Calculated properties

At the hybrid DFT (HSE06) level, SrCa3Zn4O8 in Pm shows a theoretical E_g of 3.78 eV.
According to DFT (r2SCAN), the Tl2RuCl2Br4(001) surface in C2/m (thickness t = 11.6 Å) has a magnetic moment of 0.22 Bohr magnetons per atom.
At the vdW-DF level, a Pd-for-Bi substitution (Pd_Bi) in Y2BiO2 in I4/mmm (1 of 5 replaced) shows an electronic density of states near the Fermi level (within about 0.4 eV) of 0.132 states/eV per atom.
According to DFT-PBEsol, a Ti-for-Sc substitution (Ti_Sc) (site 2 of 5) in YSc5InN7 in R3m (1 of 15 replaced) (remark: doubtful) has a ΔE_sub of 0.35 eV.